r2SCAN ΔSCF on r2SCAN+rVV10 geometries gives an O atom (in C2H5O; bonded to C, and to Zr of the surface; accepting an H bond from O) of reacted EtOH (split into C2H5O (on Zr) and H (on O)) on clean monoclinic ZrO2(001) slab (coverage 0.93 per nm²) (remark: not checked against measurements; the surface is metastable, as it has a lower form; other products may be lower) a core-level O 1s binding-energy shift relative to O bonded to H and C in gaseous EtOH of -2.19 eV, an initial-state part of the O 1s shift (relative to O bonded to H and C in gaseous EtOH) of 0.61 eV and a final-state (screening) part of the O 1s shift (relative to O bonded to H and C in gaseous EtOH) of -2.80 eV.

r2SCAN ΔSCF on r2SCAN+rVV10 geometries gives a W atom (in Cl4W; bonded to 4 Cl, and to 4 W of the surface) of reacted WCl6 (split into Cl4W (on W) and 2 × Cl (on W)) on bare W(110) (coverage 0.88 per nm²) (remark: its lab check passed, but had no case like this; other products may be lower; less sure for a transition metal in a compound) a W 4f7/2 binding energy (referenced to the Fermi level, calibrated to one measured line) of 31.64 eV, a binding energy offset of the tungsten 4f7/2 photoemission peak from the substrate's own peak of 0.25 eV, a W 4f7/2 XPS shift due to initial-state effects, measured from the substrate's own peak of 0.69 eV and a relaxation contribution to the W 4f7/2 chemical shift with respect to the substrate peak of -0.44 eV.

r2SCAN+rVV10 gives the band of the bend of CH bonded to two C and Ru (mixed with the C-C stretch of CH2 bonded to two C; the 7th highest in wavenumber of 7 such; 3 modes per cell) at the reacting site after the step Ru(chd)(CO)3 → Ru(chd)(CO)2* + CO (chd = 1,3-cyclohexadiene) on β-Si3N4(0001) functionalized with NH2 at 6.0/nm² and NH at 6.0/nm² (1.5 nm² cell) (remark: not checked against measurements; the product may have lower forms) an integrated IR absorption intensity per cell, polarised along the surface normal of 4.5 km/mol.

r2SCAN+rVV10 gives the reaction N-H* + SiH(NMe2)3 → N-SiH(NMe2)2* + HNMe2 (first ligand exchange) on α-cristobalite SiO2(101) surface with 4.9 NH2/nm² (1.63 nm² cell) (remark: the surface is metastable, as it has a lower form) a final length of the Si-N bond formed in the reaction of 1.72 Å.

r2SCAN+rVV10//rev-vdW-DF2 gives the reaction NHNH* → NHN* + H* on Ir(100) (remark: the same calculation in rev-vdW-DF2 missed its lab check) a transition-state energy relative to the adsorbed reactant of 1.20 eV and a transition-state energy relative to the gas-phase reactant of -2.42 eV.

PBE0-D3(BJ) on r2SCAN+rVV10 geometries gives one He atom in amorphous Si44O66 (SiOₓ, x = 1.5) (at one cell's bottleneck, in a ring of 7 Si and 6 O atoms, centred 2.16 Å from the nearest atom of the undisturbed glass, closest contact He to O 2.34 Å) (remark: not checked against measurements; the glass is a bond-switching model) a permeation activation energy EP (maximum along the most favorable pathway through the glass, measured from the free gas) of 0.33 eV and a migration energy Em (deepest site to the peak of the lowest-barrier path across the glass) of 0.38 eV.

r²SCAN predicts that Ga on Ge's site next to interstitial O in diamond-cubic Ge in Fd-3m (at the measured lattice, charge -1) has a Bader effective charge of an individual Ge atom at a distance of 1.0 Å from the defect center of 0.46 e, a Bader effective charge of an individual Ge atom at a distance of 2.8 Å from the defect center of 0.57 e, a mean Bader charge on 2 Ge atoms at 3.1 Å from the defect centre of -0.01 e, a mean Bader charge on 2 Ge atoms at 3.3 Å from the defect centre of -0.08 e, a mean Bader charge on 2 Ge atoms at 3.7 Å from the defect centre of -0.03 e and a Bader effective charge of an individual Ge atom at a distance of 3.8 Å from the defect center of -0.09 e.

ωB97M-V/C-PCM//B3LYP-D4 predicts that the aqueous cleavage of the Si-O bond of Si(NH2)3-OSiH3 (a cluster model of silicon oxynitride) by HF with H3PO4 (3 further explicit waters, etchant at 1 mol/L, its parts already together, associative path) (remark: this method missed its lab check; probably overstates the barrier, as another protonated group would leave first; a deeper minimum may come first, from which it would be higher) has a Gibbs free energy barrier at 25 °C (largest rise from the reactants or any preceding minimum) of 102.4 kJ mol⁻¹ and a log10 of the Eyring rate constant per bond (s⁻¹) at 25 °C and 1 M preassociated etchant of -5.2.